formula	space group	method	total magnetic moment per atom [Bohr magnetons per atom]
Fe3HgC	Pm-3m	LAK	1.68